DFT results

| Crystal | Symmetry | Case | Method | Remark | Core-level N 1s binding-energy shift (relative to the perfect crystal) [eV] |
|---|---|---|---|---|---|
| wurtzite aluminum nitride | P63mc | substitutional Re impurity at the Al site, charge 0, atom: N with 3 Al at 1.87 to 1.88 Å and 1 Re at 2.01 Å, 2.0 Å from the defect | HSE06 ΔSCF on r2SCAN geometries | such values missed their lab check | 0.07 |